Calculated properties

According to DFT-PBEsol, hexagonal As3 B1 Nb4 [P63/mmc] has a net magnetic moment of 0.00 μB/atom.
At the r2SCAN+rVV10 level, orthorhombic Mn3 Rb2 S4 [Ibam] shows a net magnetic moment of 0.00 μB/atom.
At the DFT-r2SCAN level, orthorhombic Al3 Li1 Si6 [Pmma] shows a net magnetic moment of 0.00 μB/atom.
At the DFT-r2SCAN level, trigonal Al1 Gd1 O6 Te1 [P-31c] (remark: the magnetic order is undecided) shows a net magnetic moment of 0.78 μB/atom.